Simulation summary

When TaSbO5 [I4mm] (at 2.5 GPa) is calculated with GGA-PBEsol, the volume is 18.0 Å³ per atom.